{"formula": "gallium(III) arsenate", "sg": "I41/amd", "xc": "HLE17", "theoretical band gap [eV]": 2.09}